Simulation summary

Within LDA, Cu3Sn (space group P63/mmc) (-1.5% uniaxial strain along [1-100]) (remark: doubtful) is found to have a density of states within about 0.2 eV of the Fermi energy of 0.284 states/eV per atom.
tetragonal terbium rhodium silicide TbRhSi<sub>3</sub> (space group I4mm) was studied in PBE, where its density of states within about 0.2 eV of the Fermi energy equals 1.061 states/eV per atom, its spin polarization around the Fermi energy equals -72.70 % and its largest single-site spin moment (m<sub>max</sub>) equals 5.679 Bohr magnetons.
Within rev-vdW-DF2, PbSi3C2Ge2 (space group P3m1) (at 6 GPa) is found to have a density of states within about 0.2 eV of the Fermi energy of 0.182 states/eV per atom.
rhombohedral CGeSiSn (space group R3m) was studied in rev-vdW-DF2, where its density of states within about 0.2 eV of the Fermi energy equals 0.207 states/eV per atom.
Within PBEsol, trigonal Al<sub>2</sub>CNTi<sub>4</sub> (space group P-3m1) ((0001) in-plane biaxial strain of +2.25%) is found to have a density of states within about 0.2 eV of the Fermi energy of 0.410 states/eV per atom, an E(ε) − E(0) of 12.36 meV per atom and an average in-plane stress (σ<sub>xx</sub> + σ<sub>yy</sub>)/2 (tensile > 0) of 6.628 GPa.
orthorhombic hafnium tantalum silicide HfTaSi<sub>4</sub> (space group F222) was studied in PBE, where its density of states within about 0.2 eV of the Fermi energy equals 0.230 states/eV per atom.
trigonal intermetallic Au<sub>3</sub>Ag<sub>2</sub>Cu<sub>2</sub>Al<sub>2</sub> (space group P3m1) (under 4.5 GPa pressure) was studied in PBEsol, where its density of states within about 0.2 eV of the Fermi energy equals 0.275 states/eV per atom.
tetragonal CNNbTi (space group P4/mmm) (same cell size and shape as HfNbCN) was studied in PBEsol, where its density of states within about 0.2 eV of the Fermi energy equals 0.424 states/eV per atom and its mean Fermi velocity ⟨v<sub>F</sub>⟩ equals 6.638 10⁵ m/s.
rhombohedral barium ruthenium nitride BaRuN<sub>2</sub> (space group R3m) was studied in r²SCAN+rVV10, where its density of states within about 0.2 eV of the Fermi energy equals 0.482 states/eV per atom and its mean Fermi velocity ⟨v<sub>F</sub>⟩ equals 2.981 10⁵ m/s.
rhombohedral intermetallic MoIr (space group R-3m) was studied in PW91, where its density of states within about 0.2 eV of the Fermi energy equals 0.836 states/eV per atom and its mean Fermi velocity ⟨v<sub>F</sub>⟩ equals 6.147 10⁵ m/s.
cubic zirconium selenide ZrSe (space group Fm-3m) (same cell size and shape as TbSe) was studied in PBEsol+SOC, where its density of states within about 0.2 eV of the Fermi energy equals 1.012 states/eV per atom and its mean Fermi velocity ⟨v<sub>F</sub>⟩ equals 5.582 10⁵ m/s.
Within PBEsol, tetragonal hafnium ruthenium nitride HfRuN<sub>2</sub> (space group P4/mmm) is found to have a density of states within about 0.2 eV of the Fermi energy of 0.718 states/eV per atom, a mean Fermi velocity ⟨v<sub>F</sub>⟩ of 3.208 10⁵ m/s, a spin polarization around the Fermi energy of -23.35 % and a largest single-site spin moment (m<sub>max</sub>) of 0.355 Bohr magnetons.